HSE06 hybrid DFT gives a Si dangling bond (backed by three O) near the interface of SiO2 on Si(001) under 1.5% biaxial compression (3.3 Å from interface 2 on the amorphous SiO$_2$ side) (remark: one site in one model; this method missed its lab check) an isotropic 29Si hyperfine parameter at the most spin-polarized atom in charge state 0 of -1112.3 MHz.

HSE06 hybrid DFT predicts that the H interstitial near the interface between HfO$_2$/SiO$_2$ and Si$_{0.75}$Ge$_{0.25}$(001) strained to Si (0.4 Å from interface 4 on the Si$_{0.75}$Ge$_{0.25}$ side, bottom Si$_{0.75}$Ge$_{0.25}$(001) surface in contact with SiO$_2$, bound to 2 Si in the +1 charge state and 1 Si in the -1 state) (remark: one site in one model; this method missed its lab check) has an isotropic 29Si hyperfine parameter at the most spin-polarized atom in charge state 0 of -188.9 MHz.

HSE06 hybrid DFT predicts that interstitial H near the interface of HfO2/SiO2 on Si(001) (0.2 Å into the Si from interface 1, the upper (001) face of Si against SiO2, bonded to 2 Si at charge +1, bonded to 1 Si at charge -1) (remark: one site in one model; this method missed its lab check) has an isotropic 29Si hyperfine parameter at the most spin-polarized atom in charge state 0 of -233.9 MHz.

HSE06 hybrid DFT predicts that a Si dangling bond (backed by three C) near the interface of SiO2 on 4H-SiC(1-100) (0.3 Å into the 4H-SiC from interface 1) (remark: one site in one model; this method missed its lab check) has an isotropic 29Si hyperfine parameter at the most spin-polarized atom in charge state 0 of -628.9 MHz.